First-principles data

Compound & Case & Method & Remark & Result \\
\hline
Si-O bond breaking by OH⁻ in the water-solvated Si(CH$_3$)$_2$F-OSiH$_3$ cluster model of a low-permittivity organosilicate & 3 additional explicit water molecules, 1 M etchant, associative mechanism & ωB97M-V/SMD//B3LYP-D4 & this method missed its lab check & E$_{el}$(reactant complex) − E$_{el}$(separated reactants) -24.0 kJ mol⁻¹; E$_{el}$(TS1, Si-O formation) − E$_{el}$(separated reactants) -17.2 kJ mol⁻¹; electronic energy change on forming the intermediate adduct from the isolated reactants -62.0 kJ mol⁻¹; electronic energy of TS2 (Si-O bond cleavage) relative to the separated reactants -49.3 kJ mol⁻¹; ΔE$_{elec}$ of the product complex vs. separated reactants -69.9 kJ mol⁻¹ \\
hydroxylated monoclinic HfO$_2$ ($\bar{1}$11) facet with 2.3 terminal OH and 2.3 μ-OH groups per nm² & F atom (bonded to Cl) of intact adsorbed ClF3, surface coverage 0.76 nm⁻² & r2SCAN ΔSCF on r2SCAN+rVV10 geometries & not checked against measurements; partly dissociated, with a bond stretched by over 18%; at best metastable, as a reacted form is lower & initial-state part of the F 1s shift (relative to F bonded to Cl in gaseous ClF3, 1.61 Å from its heavy neighbour) -3.17 eV \\
electron-impact ion-pair formation of Ag⁺ and I⁻ from gas-phase AgI & - & CCSD(T)//ωB97X-D3(BJ) & not checked against measurements & thermochemical onset at 0 K 6.97 eV \\
hydroxyl-covered (0001) face of alpha-Al$_2$O$_3$ with 15.3 bridged OH groups/nm² & band of the O-H stretch of OH bonded to two Al (one mode per cell) at the reacting site after the step O-H* + SiH3(NSi2H6) → O-SiH3* + disilazane, A$_{cell}$ = 1.4 nm² & rev-vdW-DF2 & such values missed their lab check in r2SCAN+rVV10; the product may have lower forms & harm. freq. 3642 1/cm \\